Computed values

## O(2×2)/Ru(0001) surface with hcp-site O at 1/4 ML coverage, surface Ru atom (bonded to 9 Ru, and to O of the adsorbate; 1.2 Å below the adsorbate-free surface's top heavy atom) beside intact adsorbed acetic acid, adsorption density 0.99 nm⁻²
PBEsol ΔSCF on r2SCAN+rVV10 geometries results
binding energy of the Ru 3d5/2 photoemission line (zero at the Fermi level, calibrated using one measured line): 279.80 eV
EB(Ru 3d5/2) − EB(substrate Ru 3d5/2): -0.20 eV